Computed values

At the BEEF-vdW level, In2Ga4AlSb7 (Imm2) (remark: doubtful: it includes the strain energy of another functional's geometry) shows a formation enthalpy of -0.1 eV atom⁻¹.
At the vdW-DF-C09 level, Zr2S3Se (C2/m) (remark: doubtful: it includes the strain energy of another functional's geometry) shows a formation enthalpy of -1.7 eV atom⁻¹.
According to BEEF-vdW, Ti2NiAg (P4/mmm) has a formation enthalpy of -0.1 eV atom⁻¹.
According to MACE-MPA-0 (machine-learned potential), Ti3RuPd4 (P4/mmm) has a formation enthalpy of -0.6 eV atom⁻¹.